{"compound": "Cu2GeS3", "space_group": "Imm2", "system": "Si-for-Cu substitution (Si_{Cu}), doped with 25% silicon", "method": "r2SCAN", "density of states within about 0.4 eV of the Fermi level [states/eV per atom]": 0.338}
{"compound": "In2HfSe3", "space_group": "P21/m", "method": "rVV10", "calculated gap between filled and empty levels [eV]": 0.136}
{"compound": "Sc2IrAg", "space_group": "Fm-3m", "system": "(110)-oriented surface, slab thickness = 6.9 Å", "method": "HSE12s+SOC", "work function [eV]": 3.8}
{"compound": "Mg3RhPt2In3", "space_group": "P-62m", "system": "(10-10) surface, 20.0 Å film", "method": "HSE06", "calculated band gap [eV]": 0.0}
{"compound": "Au5Ag4", "space_group": "I4/mmm", "system": "neutral Ag vacancy defect (v_{Ag}), supercell of 27 atoms, under gold-rich conditions", "method": "TM", "remark": "doubtful: it includes the strain energy of another functional's geometry", "formation energy [eV]": 1.1}
{"compound": "La5Sn2O12", "space_group": "C2/m", "method": "r2SCAN", "lattice constant a [Å]": 13.10, "lattice constant b [Å]": 6.215, "lattice constant c [Å]": 7.753}
{"compound": "Cl4KOOs", "system": "rubidium-on-potassium substitution in a sheet, substituted fraction x = 1/4", "method": "r2SCAN", "density of states within about 0.4 eV of the Fermi level [states/eV per atom]": 0.472, "spin polarisation near the Fermi level [%]": -42.63, "largest spin moment on one atom [μB]": 0.302}
{"compound": "Cd5ZnSe4Te2", "space_group": "Cm", "system": "neutral Cd vacancy defect (v_{Cd}) (site 4 of 5), 36-atom supercell, elemental reference states", "method": "mBEEF", "remark": "doubtful: it includes the strain energy of another functional's geometry", "formation energy [eV]": 3.4}